formula	case	theory	remark	result
isolated slab with 7 metal-atom layers built from bulk P21/c HfO<sub>2</sub> in the (010) orientation	clean surface	one-shot HSE06 on r2SCAN+rVV10 orbitals and geometries	this method missed its lab check; the k-mesh can miss a band edge	ionisation energy from the bulk band edge (mean of both faces) 9.00 eV
a free-standing (110) film of 3 cation layers cut from zinc blende (F-43m) ZnO	indexed on a 4.5 × 4.5 × 4.5 Å cell, bare	r2SCAN+rVV10	the same calculation in HSE06 missed its lab check; the k-mesh can miss a band edge	ionisation energy from the bulk band edge (mean of both faces) 5.97 eV
isolated slab with 8 metal-atom layers built from bulk P21/c ZrO<sub>2</sub> in the (110) orientation	biaxially strained by -3%, no adsorbates	HSE06 on r2SCAN+rVV10 geometries	this method missed its lab check; the k-mesh can miss a band edge	ionisation energy from the bulk band edge (mean of both faces) 6.99 eV
unsupported (101) nanosheet comprising 8 cationic layers of orthorhombic Pca21-Hf<sub>0.5</sub>Zr<sub>0.5</sub>O<sub>2</sub>	P<sub>s</sub> along c, interleaved Hf and Zr atomic layers, H⁺(ads) on the negative surface and OH⁻(ads) on the positive, 1 each per 37 Å² cell	one-shot HSE06 on r2SCAN+rVV10 orbitals and geometries	not checked against measurements; sensitive to the arrangement of H; the k-mesh can miss a band edge	ionization energy (IE) of the surface toward which the polarization points 7.00 eV; IE of the P⁻ face 6.85 eV; E<sub>ea</sub> (positively polarised face) 1.47 eV; EA (negative polar face) 1.32 eV; computed energy gap (counting any surface states) 5.53 eV
a free-standing (101) film of 6 cation layers cut from rutile (P42/mnm) TiO2	2×1 cell, with 1 H2O taken up on each face per 50 Å² cell	one-shot HSE06 on r2SCAN+rVV10 orbitals and geometries	not checked against measurements; sensitive to the arrangement of H; the k-mesh can miss a band edge	IP (average of both sides) 7.23 eV
a free-standing (101) film of 6 cation layers cut from tetragonal (P42/nmc) HfO2	indexed on a 3.6 × 3.6 × 5.2 Å cell, bare, doped with 2 Al for Hf and 1 O vacancy per 45 Å² cell, dopants in the second cation layer	r2SCAN+rVV10	not checked against measurements; the doped film is only metastable; the k-mesh can miss a band edge	ionization energy (IE) on the side nearer the dopant atoms 6.32 eV; far-side ionization potential (IP) 7.15 eV; depth of the conduction band minimum below the vacuum level of the face near the dopants 2.45 eV; electron affinity E<sub>ea</sub> of the film face away from the dopants 3.29 eV; computed energy gap (counting any surface states) 3.87 eV
a free-standing (001) film of 5 cation layers cut from rutile (P42/mnm) SnO2	bare	r2SCAN+rVV10	the same calculation in HSE06 missed its lab check; the k-mesh can miss a band edge	ionisation energy from the bulk band edge (mean of both faces) 6.74 eV
vacuum-separated ZrO<sub>2</sub> (101) slab containing 6 cation planes and constructed from the tetragonal structure (space group P42/nmc)	indexed on a 3.6 × 3.6 × 5.2 Å cell, 1×2 cell, bare, doped with 2 Y for Zr and 1 O vacancy per 91 Å² cell, dopants in the outermost cation layer	one-shot HSE06 on r2SCAN+rVV10 orbitals and geometries	not checked against measurements; the k-mesh can miss a band edge	ionization energy (IE) on the side nearer the dopant atoms 7.66 eV; far-side ionization potential (IP) 8.05 eV; depth of the conduction band minimum below the vacuum level of the face near the dopants 1.96 eV; electron affinity E<sub>ea</sub> of the film face away from the dopants 2.36 eV; computed energy gap (counting any surface states) 5.70 eV
a free-standing (100) film of 6 cation layers cut from β (C2/m) Ga2O3	indexed on a 12.2 × 3.0 × 5.8 Å cell, 2×1 cell, with 4 HF taken up on each face per 35 Å² cell	one-shot HSE06 on r2SCAN+rVV10 orbitals and geometries	not checked against measurements; some molecules are loosely bound and turn easily; sensitive to the arrangement of H; the k-mesh can miss a band edge	IP (average of both sides) 9.18 eV; depth of the conduction band minimum below the vacuum level, averaged over both faces 4.87 eV; computed energy gap (counting any surface states) 4.31 eV